PET-MAD-S 1.6 (machine-learned potential) predicts that V2CaO6 (C2/m) has a volume of 14.5 Å³/atom.

HSEsol predicts that BeCd3Te4 (I-42m) has a calculated band gap of 1.87 eV.